crystal & space group & case & functional & remark & result \\
\hline
Ag2HgGeTe4 & I-4 & -1.5% biaxial strain in the (001) plane & r2SCAN+D3(BJ)+SOC & - & volume 31 Å^3/atom \\
TaS$_{2}$ & R$\bar{3}$m, No. 166 & -2.4% strain along the [1$\bar{1}$00] axis, no transverse cell relaxation & r2SCAN+D3(BJ) & - & average nearest-neighbour interatomic distance 2.450 Å; shortest center-to-vertex distance in the S coordination polyhedron 2.450 Å; distance from sulfur to the furthest atom in its first coordination sphere 2.459 Å \\
Bi$_{2}$LaO$_{4}$Br & P4/mmm, No. 123 & +0.8% [100] uniaxial strain & PBEsol & without LO-TO splitting & highest Γ-point phonon frequency 497 cm-1 \\
InPt$_{2}$F$_{8}$ & C2/m, No. 12 & - & r²SCAN & - & volume 15 Å^3/atom \\
NbTa$_{5}$As$_{2}$P$_{4}$ & P1, No. 1 & - & r²SCAN & - & volume 16 Å^3/atom \\
Cd5Se4Te & R3m & - & Stillinger-Weber (force field) & - & lowest q = 0 optical phonon frequency ν$_{opt}$ (minus sign if imaginary) 36.94 cm-1 \\
Au$_{2}$MgO$_{4}$ & I4$_{1}$/a, No. 88 & - & PBEsol+D3 & - & CBM effective mass 4.48 m0 \\
Pd$_{2}$ZrLa & P4/mmm, No. 123 & - & PBEsol & - & K$_{0}$ 102 GPa \\
CdI2-type SiS$_{2}$ & - & P = 4.5 GPa & DD-RSH-CAM & - & calculated band-gap energy 2.1 eV \\
CaSrGe$_{2}$Se$_{4}$ & P2/m, No. 10 & - & HSE06 & - & calculated minimum direct band gap 1.977 eV \\
Ga$_{4}$InSb$_{5}$ & Imm2, No. 44 & - & LDA & doubtful: it includes the strain energy of another functional's geometry & enthalpy of formation -0.1 eV/atom \\
SrCaGaSbO6 & I-4 & - & mBEEF & - & CBM effective mass 0.32 m0 \\